DFT results

GaLi4BSb2 (R-3m, No. 166), 1 + 1 superlattice by PET-OMat-S (machine-learned potential) => mean atomic volume 17.3 Å³/atom